Computed values

Calculations on N_i at the asymmetric 70° GB (10 -6 -4 1)/(8 -6 -2 -9), hcp Ru (site ranked 118 of 130 from the most stable by a learned potential, 0.99 solute atoms per nm²) with r²SCAN yield a minimum N–Ru separation of 1.87 Å, a N solute Bader net charge of -1.00 e and a V_Vor of solute N of 9.9 Å^3.